Calculated properties

HSE06+D3(BJ) gives an ultrathin sheet of monoclinic MoTiS4 [No. 8] (2 layers) a calculated smallest direct gap of 0.382 eV.
r2SCAN+rVV10 gives the (110) surface of Sc2Zr2O7 [C2/m] (10.6 Å film) (remark: doubtful: the cells may differ in a second way, such as a distortion that only some of them made, so their differences needn't come from the stated change) a calculated smallest direct gap of 4.448 eV.
DFT (LDA) gives the (110) cubic Cs2SiH6 surface [No. 225] (8.9 Å film) a calculated smallest direct gap of 1.584 eV.
HSEsol+SOC gives an ultrathin sheet of monoclinic HBiSe2O6 [No. 9] (2 layers) a calculated smallest direct gap of 4.083 eV and a hole conductivity effective mass (directional harmonic mean) of 2.024 m_e.
HSE12 gives TaMoReSe6 [Cm] a calculated smallest direct gap of 1.603 eV.
HISS gives the (010) monoclinic Al2InP3 surface [No. 9] (17.8 Å film) a calculated smallest direct gap of 2.621 eV.
sX-LDA predicts that orthorhombic HgSr2AsSb [No. 36] has a calculated smallest direct gap of 0.239 eV.
DFT-r2SCAN gives Si2Se [Cmcm] (remark: doubtful: the gap is so narrow that the bands may be crossed or inverted) a calculated smallest direct gap of 0.067 eV.
LDA (VWN) gives 2H-WTe2 [P63/mmc] a calculated smallest direct gap of 0.955 eV.
DFT-HSE06 predicts that a (100)-oriented film of Cu2Ba2O3 (about 13 Å thick (on the ordered crystal's own axes), with Pb for the outermost Ba) has a calculated smallest direct gap of 2.099 eV.
GW (G0W0@r2SCAN) predicts that Ba4SbTe2Br [I4/mmm] has a calculated smallest direct gap of 1.568 eV.
HISS predicts that an ultrathin sheet of tetragonal BiSrSe2F [No. 129] (1 layer) has a calculated smallest direct gap of 1.205 eV and a hole conductivity effective mass (directional harmonic mean) of 0.088 m_e.